First-principles data

| crystal | symmetry | case | functional | remark | result |
|---|---|---|---|---|---|
| RbSr₂NF₂ | #164 | - | DFT-r2SCAN | - | electronic permittivity by r2SCAN 3.48 |
| Ta2TcB2 | Pmmn | (001) surface | RPBE | on (001), next to Tc | barrier to splitting adsorbed N2 in RPBE 1.06 eV; transition-state energy for splitting N2 in RPBE -0.10 eV; energy of N2's fragments side by side in RPBE -1.16 eV |
| La₂Pd₆Si | #71 | (0 1 1) surface | DFT-r2SCAN | - | work function 4.03 eV |
| TiVP₄ | #8 | - | DFT-r2SCAN | - | formation energy -0.67 eV per atom |
| Y₄Bi₄AuRhSn₆O₂₈ | #1 | - | r2SCANh | - | theoretical band gap 1.16 eV |
| RbZr₄TaO₂N₄ | #187 | - | DFT-r2SCAN | - | shear modulus 106 GPa; Young's modulus 269 GPa |
| MgB₁₆N₁₆ | #160 | - | HISS | - | theoretical band gap by HISS 2.93 eV; theoretical excess of the least direct gap over the band gap by HISS 1.52 eV |
| LuY₁₂Mg₄₅ | #160 | - | DFT-r2SCAN | - | volume 25.0 Å³ per atom |
| Nb₂NiSeS₄ | #63 | - | r2SCAN+rVV10 | - | theoretical band gap 0.00 eV |
| Sc3InO6 | Ia-3 | (111) surface, slab: large | the study of adsorption in HSE06+D4 (starting from r2SCAN's structures) | - | adsorption energy of O by HSE06+D4 2.82 eV |
| Ca7Ag24BeF48 | Cm | - | DFT-HSE06 | - | theoretical band gap 0.52 eV |
| Ba₂BeSiO₂N₂ | #53 | - | G0W0 from r2SCAN | - | theoretical band gap by G0W0 5.04 eV |
| Mg₂ZnO₃ | #63 | - | DFT-r2SCAN | - | volume 9.4 Å³ per atom |
| NaZn₅S₅I | #29 | - | DFT-HSE06 | - | theoretical least direct gap 3.57 eV |
| NaTi2Ta2N5 | C2/m | - | DFT-PBEsol | - | density 9.04 g/cm³; energy above competing phases 71 meV/atom; states at Fermi level 0.30 per eV per atom |
| V₈Ge₅C₄ | #187 | - | DFT-r2SCAN | - | volume 12.1 Å³ per atom |
| BiTa7V7ReO40 | Cm | - | r2SCANh | - | theoretical band gap 3.33 eV |
| Co2WAl | Fm-3m | elements: metals | DFT-r2SCAN | - | energy of the cheapest swap of two unlike atoms -0.27 eV |
| LaSc(BO₃)₂ | #4 | (0 0 1) surface, against: SiC | DFT-r2SCAN | about 0.7 eV more on a face of like energy | semilocal ionisation energy 6.81 eV; semilocal electron affinity 1.97 eV |
| HfN | #194 | - | DFT-PBEsol | - | net magnetic moment 0.00 μB per atom |
| Ag₂GeSeS₂ | #36 | - | DFT-r2SCAN | - | density 5.07 g/cm³; energy above competing phases 7 meV/atom; cohesive energy 3.28 eV/atom |
| Ba₈LaZn₃Ta₆O₂₇ | #162 | (0001) surface | DFT-r2SCAN | - | surface energy 0.69 J/m² |
| Sc₂V₃Si₄ | #62 | - | DFT-r2SCAN | - | volume 14.8 Å³ per atom |
| CdZn₃(NH₂)₂F₆ | #31 | (1 0 1) surface | DFT-r2SCAN | - | surface energy 0.30 J/m² |